DFT results

alpha-quartz silica, complex formed by boron substituting for silicon and sulfur substituting for oxygen (B_Si–S_O), charge -1, C1 symmetry, local vibrational mode: the 2nd highest of 2, in a phonon gap by PBEsol at r²SCAN's lattice (remark: its lab check passed, but had no case like this; may lie within the host's longitudinal optical band) -> harmonic wavenumber 895 cm^-1
diamond cubic Si in Fd-3m, Pt on Si's site next to interstitial F, charge +1, Cs but nearly C3v symmetry, local vibrational mode: the only one found about its light atoms, mainly a stretch of Si-F by PBEsol at r²SCAN's lattice (remark: further local modes may be missing) -> harmonic wavenumber for a supercell of 64 lattice sites with single-k-point sampling 765 cm^-1
beta-Si3N4 in P63/m, C on Si's site next to Hf on Si's site, charge -2, C1 symmetry, local vibrational mode: the 2nd highest of 2, mainly a stretch of N-C by HSE06 at r²SCAN's lattice -> harmonic wavenumber 1285 cm^-1
m-hafnium oxide, complex formed by silicon substituting for hafnium and interstitial nitrogen (Si_Hf–N_i), charge +1, C1 symmetry, local vibrational mode: the 3rd highest of 4, mainly a stretch of O-Si by PBEsol at r²SCAN's lattice (remark: its lab check passed, but had no case like this) -> harmonic wavenumber 856 cm^-1
bare α-Al2O3(0001), band of the Al-N stretch of N bonded to Al and two C (mixed with the motion of the slab's own bonds; one mode per cell) at the reacting site after the step SiMe3(NMe2) → SiMe3* + NMe2*, 1.4 nm² cell by rev-vdW-DF2 (remark: such values missed their lab check in r2SCAN+rVV10; the product may have lower forms) -> harmonic wavenumber 650 cm^-1
Ge(100)-(2×1):H with one H bonded to each Ge of every dimer, band of the bend of GeH bonded to three Ge (16 modes per cell), 1.3 nm² cell by GGA-PBEsol -> ω_harm (intensity-weighted mean) 529 cm^-1